r²SCAN+rVV10 predicts that NiPdP4 (P-1) has a V/N of 15.6 Å3/atom.
r²SCAN predicts that SrCa2Zr6N9 (C2/m) has a V/N of 13.1 Å3/atom.